Computed values

cubic Co2IrMn (space group Fm-3m, #225) / r²SCAN / V/N: 12.7 Å3/atom